Simulation summary

PdMn₈ [No. 139] by PET-OMat-S (machine-learned potential) -> G_VRH 72.26 GPa, VRH-averaged elastic modulus E 146.7 GPa, C11 151.8 GPa, C12 -47.01 GPa, C13 29.31 GPa, C33 144.1 GPa